Simulation summary

| crystal | space group | theory | result |
|---|---|---|---|
| AcOAt | P4/nmm | r2SCAN shifted to the HSE06 gap with spin–orbit coupling | ordinary refractive index at 589 nm 2.36; n_c(589 nm) 2.26 |
| YScO2Se | P21/m | r2SCAN shifted to the HSE06 gap | 589 nm index of refraction with vibration direction approximately normal to (100) 2.30; refractive index for 589 nm light polarised parallel to the b-axis 2.34; refractive index (589 nm, 5° from c) 2.47 |
| CdMnSe2 | P3m1, no. 156 | r2SCAN+rVV10 shifted to the HSE06 gap | ordinary refractive index at 589 nm 2.62; n_c(589 nm) 2.66 |
| Sb2XeF14 | P-1, no. 2 | r2SCAN+rVV10 shifted to the HSE06 gap | refractive index at 589 nm in a direction 31° from the b axis 1.46; RI at 589 nm (vibration direction 53° from a) 1.59; refractive index (589 nm, 25° from c) 1.64 |
| Li12Mo5O17 | P-1, no. 2 | r2SCAN+U shifted to the HSE06 gap | refractive index (589 nm, 20° from c) 2.09; refractive index at 589 nm in a direction 12° from the b axis 2.21; 589 nm index of refraction with vibration direction approximately normal to (100) 2.42 |
| Li4AlCr3O8 | P2/m, no. 10 | r2SCAN+U shifted to the HSE06 gap | RI (λ = 589 nm, ⊥ ab plane) 1.88; RI at 589 nm (along a) 2.01; refractive index for 589 nm light polarised parallel to the b-axis 2.01 |
| Rb3NaU3Se8 | C2/m, no. 12 | r2SCAN+rVV10 shifted to the HSE06 gap | RI (λ = 589 nm, ⊥ ab plane) 2.08; RI at 589 nm (along a) 2.91; refractive index for 589 nm light polarised parallel to the b-axis 2.92 |
| KMgCoCl5 | C2/c, no. 15 | r2SCAN+U+rVV10 shifted to the HSE06 gap | RI at 589 nm (vibration direction 4° from a) 1.69; refractive index for 589 nm light polarised parallel to the b-axis 1.70; refractive index at 589 nm for light polarized nearly perpendicular to the ab plane 1.71 |